Calculated properties

r2SCAN run on BaAg2S2 (I4/mmm, #139) finished: shear modulus = 23.4 GPa, Young's modulus = 62.0 GPa, Poisson ratio = 0.33, density = 6.09 g/cm³, hydrostatic bulk modulus = 59.9 GPa, universal anisotropy index = 0.46
r2SCAN run on Ga4B6O15 (R3, #146) finished: bulk modulus = 99 GPa